formula  symmetry  system  functional  theoretical electronic band gap [eV]
ZnSn2O5  Cmcm  -  PBE0@PBE  3.2
Nb$_{2}$MoReS$_{8}$  Pmm2, no. 25  -0.8% strain applied along the [100] axis  DFT (LDA)  0.0